DFT results

HgAg2SiSe4 (I-42m, No. 121) / HISS / calculated lowest direct bandgap: 1.454 eV